r2SCAN meta-GGA predicts that orthorhombic Zr3BeB5 (Amm2) has an energy released on reaction with solid magnesium of 0.00 eV per Mg atom and a mass of Mg taken up in step 1 relative to initial sample mass of 0.0 %.